First-principles data

With r2SCAN, we obtain for Cu2CdGeTe2Se2 (Fmm2) a crystal density of 5.83 g/cm³, an energy above the convex hull of competing phases of 29 meV atom⁻¹, a cohesion energy of 3.10 eV atom⁻¹ and an electronic density of states at the Fermi level N(EF) of 0.01 per eV per atom.